Crystal	Space group	System	Theory	Remark	Result
gas-phase dissociative electron attachment e⁻ + Nb(OEt)3 → Nb(OEt)2⁻ + OEt	-	-	r²SCAN-D4//ωB97X-D3(BJ)	not checked against measurements; a structure keeps a stray imaginary mode	thermochemical threshold at 0 K 3.55 eV
gas-phase dissociation i-C3F7⁺ → CF3CF + CF3⁺	-	parent molecule: heptafluoroisopropyl radical	ωB97M-V//ωB97X-D3(BJ)	not checked against measurements	energy change on dissociation at 0 K 2.72 eV
gas-phase dissociative ionization e⁻ + RhMeF → RhMe + F⁺ + 2 e⁻	-	-	CCSD(T)//ωB97X-D3(BJ)	not checked against measurements; a ground state's spin is unsure	thermochemical threshold at 0 K 21.17 eV
amorphous SiO2 with 4.1 Si-CH3 per nm²	-	O atom (in C5H2F6O2; bonded to C, and to Si of the surface; accepting an H bond from O) of reacted hexafluoroacetylacetone (enol) (turned into C6H5F6O2 (with CH3 from the slab, on Si)), coverage 0.69 per nm²	PBEsol ΔSCF on r²SCAN+rVV10 geometries	not checked against measurements; one small patch, and a learned potential made the glass; other products may be lower	core-level O 1s binding-energy shift (relative to O bonded to C in gaseous Hhfac) -1.17 eV
isolated Mg⁰–W⁰ atom pair	-	most stable electronic state found, E = 0 for the dissociated atoms	scalar-relativistic r²SCAN	not checked against measurements	interaction energy at a separation of 0.25 Å 8435.2 eV; interaction energy at a separation of 0.3 Å 5356.3 eV; interaction energy at a separation of 0.35 Å 3568.9 eV; interaction energy at a separation of 0.4 Å 2479.7 eV; interaction energy at a separation of 0.45 Å 1773.2 eV; interaction energy at a separation of 0.5 Å 1287.7 eV
[Fe(NH3)2(H2O)4]²⁺(aq)	-	high-spin octahedral, S = 2	B3LYP-D4/C-PCM with no outer waters	-	iron–ammonia bond length 2.160 Å; Fe–O(water) bond distance 2.205 Å
cobalt (Co)	No. 225	F at a vacancy trap site, FM, F coordinated by 9 Co, including the vacancy formation energy, relative to F2 gas	r²SCAN on rescaled RPBE geometries	not checked against measurements; this functional tends to overestimate metals' moments	dissolution energy neglecting zero-point vibrations 0.39 eV; solution energy including RPBE zero-point energy 0.39 eV
rock salt GaN with Y on 41.7% of the cation sites	-	stress-free, one quasi-random Ga28Y20N48 cell	r²SCAN+rVV10	-	volume per cation 24.48 Å^3
the aqueous reaction HF + GeH(SiH3)3 → GeHF(SiH3)2 + SiH4	-	undissociated molecules at 1 mol/L in pure water, no explicit solvent	LC-ωPBE-D3(BJ)/SMD//B3LYP-D4	checked against only a few measurements; the continuum hydrates HF too weakly	Gibbs free energy of reaction at 25 °C -14.5 kJ/mol
beta-silicon nitride	No. 176	O interstitial adjacent to B substituting for Si, charge-state-specific ground-state geometry	DD-r²SCAN	not checked against measurements	algebraically smallest eigenvalue of P_ij, the elastic dipole tensor, in the -1 charge state with E_F at the valence-band edge (positive if the crystal expands) -13.1 eV; intermediate principal value of the force dipole tensor (elastic dipole, positive for dilation of the crystal) in the -1 charge state, E_F at the valence band top -6.5 eV; largest principal value of the elastic dipole tensor in charge state -1 with the Fermi level at the VBM (positive for lattice expansion) -4.2 eV
w-aluminum nitride	-	Al monovacancy adjacent to Hf substituting for Al, charge-state-specific ground-state geometry	HSE06	not checked against measurements	ΔE_f (q = 0) at a hydrostatic volume change ΔV/V_0 = -1.5% 190 meV; ΔE_f (q = 0) at a hydrostatic volume change ΔV/V_0 = +1.5% -199 meV; change in defect formation energy at -2% biaxial strain in the (001) plane for charge state 0 631 meV; change in defect formation energy at +2% biaxial strain in the (001) plane for charge state 0 -752 meV; formation energy at -1% strain under [100] uniaxial stress relative to the unstrained crystal, charge state 0, energetically most favourable orientation 116 meV; formation energy at +1% strain under [100] uniaxial stress relative to the unstrained crystal, charge state 0, energetically most favourable orientation -138 meV
H-covered diamond(001)-2×1	-	neutral P atom on C's site, surface cell area 1.01 nm²	rev-vdW-DF2//r²SCAN+rVV10	r2SCAN+rVV10 missed its lab check; a carrier lies partly on the slab's underside; includes a rearrangement of the surface; its electronic state is in doubt	surface-layer segregation energy, referenced to the ninth layer, negative if favourable -3.29 eV; segregation energy from the ninth atomic layer to the top atomic layer, with that site's H gone to the gas as ½ H2 (negative if favourable) -5.00 eV
InGaZnO4	P2/m	W on In's site next to a vacancy of In, Ga and Zn ordered in rows, charge +2, spin 1, on the In site with 6 O at a mean 2.19 Å and the In site with 6 O at a mean 2.19 Å, about C2 symmetry, nucleus: In with 6 O at 2.11 to 2.22 Å, 2.22 Å from the atom with the most spin, mean of 2 alike	HSE06	the isotropic part lacks core polarization	¹¹⁵In isotropic hyperfine constant -41.3 MHz; anisotropic ¹¹⁵In hyperfine interaction constant b (A∥ = a + 2b) -1.12 MHz
MgO(111) hydroxylated to 13.1 bridging OH per nm²	-	reaction O-Mg(C5H5)* + H2O → O-Mg(OH)* + CpH (co-reactant's ligand exchange; following O-H* + MgCp2 → O-Mg(C5H5)* + CpH; the grafted Mg is bonded to one O and two OH of the surface), surface cell area 0.91 nm²	transition-state theory on ωB97M-V//r²SCAN+rVV10	r2SCAN+rVV10 missed its lab check on barriers; a lower path may exist; the products lie above the transition state	log₁₀ of the rate of crossing the barrier from the gas, per free site, in s⁻¹, at p = 1 Torr and T = 100 °C -2.8; log₁₀ of the rate of crossing the barrier from the gas, per free site, in s⁻¹, at p = 1 Torr and T = 200 °C -1.7; log₁₀ of the rate of crossing the barrier from the gas, per free site, in s⁻¹, at p = 1 Torr and T = 300 °C -0.9; log₁₀ of the rate of crossing the barrier from the gas, per free site, in s⁻¹, at p = 1 Torr and T = 400 °C -0.4; log10 k (s⁻¹) for barrier crossing from the adsorbed state, 100 °C -0.5; log10 k (s⁻¹) for barrier crossing from the adsorbed state, 200 °C 2.4
the reaction ring-C6* → chain-C6* on Si-terminated NbSi2(10-12)	-	chain-C6: a chain of bare carbon atoms, ring-C6: a ring of bare carbon atoms	r²SCAN+rVV10//rev-vdW-DF2	the same calculation in rev-vdW-DF2 missed its lab check; the surface itself rearranges	activation energy (E_a) relative to the adsorbed reactant state 0.47 eV
Al at the symmetric Σ9 (114)[1-10] tilt GB in Cu (fcc)	-	substitutional (Cu replaced), solute loading 0.92 atoms per nm²	PBEsol + Landauer transport	the same calculation in r2SCAN missed its lab check on pure metals' clean boundaries; a lower structure may exist; may not be converged	RA_doped − RA_clean 0.011 fΩ m²; specific resistance (resistance × area) 0.128 fΩ m²; electron reflection coefficient R (mean) 12.7 %; Landauer–Büttiker conductance per unit area 0.9910 ×10¹⁵ S/m²
isolated C⁰–Ba⁰ atom pair	-	lowest-energy electronic solution found, classical scattering integral over the repulsive part of the pair potential, energy as E_CM	scalar-relativistic CCSD(T)	not checked against measurements	momentum-transport cross section for collisions at 100 eV 3.05 Å²; momentum-transport cross section for collisions at 300 eV 1.74 Å²; momentum-transport cross section for collisions at 1000 eV 0.811 Å²; momentum-transport cross section for collisions at 3000 eV 0.353 Å²
a single Mn adatom on bare TiN(100)	-	-	rev-vdW-DF2	the same calculation in r2SCAN+rVV10 missed its lab check on barriers	lowest hopping diffusion barrier 0.264 eV
pristine Mo(110)	-	reaction [C5H7O2]* + MoO2Br2 → Br* + [C5H7O2]MoO2Br* at a full inhibitor layer of acetylacetone (enol) (bound by Hacac → C5H7O2* + ½ H2; 3.3 per nm²), 1.54 nm² surface unit cell	r²SCAN+rVV10	not checked against measurements; from a constrained structure, not a true saddle; the adsorbed precursor is ionized, so this holds only at about one per cell; the true top may be higher	activation barrier relative to the adsorbed state 1.31 eV
substrate-free HfO2 film with a thickness of 3 cation layers, cut parallel to the (001) plane of the polar Pca21 crystal	-	polar axis along c, clean surfaces	r²SCAN+rVV10	not checked against measurements; includes the effect of the field from its faces' net charge; it may have no barrier to the lower form; only metastable	surface excess energy per unit area relative to the parent crystal, averaged over both sides 2.694 J m-2; relative energy with the bulk monoclinic (P21/c) phase set to zero 1513.2 meV per cation; excess energy over the most stable geometry identified for the same slab 290 meV per cation
alpha-Al2O3	R-3c	P on O's site	HSE06	an unsure finite-size correction; the carriers may be the host's own; a charge may not be stable; the host's gap may be too narrow; not checked against measurements	(7+/5+) charge transition level above the VBM 0.78 eV; (7+/5+) charge transition level below the CBM 7.33 eV
initially clean NiAl(110) after adsorption of 8.7 F atoms per nm²	-	removal of one surface atom as AlF3(g), surface unit cell of 0.92 nm²	r²SCAN+rVV10	not checked against measurements; a rebuilt layer, which a real surface needn't reach; an upper bound	energy of removal at the most favourable site found, using surface ligands where any are needed 4.21 eV
pristine Ru(0001)	-	reaction RuCp2 → C10H9Ru* + H* (by C-H scission; RuCp2 = bis(cyclopentadienyl)ruthenium) at a full inhibitor layer of butanethiol (bound by BuSH → C4H9S* + ½ H2; 5.7 per nm²), less one molecule per cell,, A = 1.57 nm², P = 10 Pa	transition-state theory on r²SCAN+rVV10	not checked against measurements; an unconfirmed saddle; with estimated vibrations	activation energy of the reaction from the adsorbed state, from the local Arrhenius slope at 250 °C 0.98 eV; log10 of the attempt frequency for reaction from the adsorbed state in s⁻¹ at 250 °C 12.1; log k (base 10, k in s⁻¹) for the surface reaction from the adsorbed state at 250 °C 2.6; log10 of the backward rate constant (s⁻¹) at 250 °C 8.1; log10 γ (γ = reaction probability per collision) at 250 °C -9.3
AlN (wurtzite), Mg content 16.7% and Si content 16.7% of cation sites	-	(0001) epitaxial film, +1% biaxial strain, alloy modeled by one Al32Mg8Si8N48 SQS	PBEsol	not checked against measurements	piezoelectrically stiffened longitudinal sound velocity along the c axis 10.17 km s⁻¹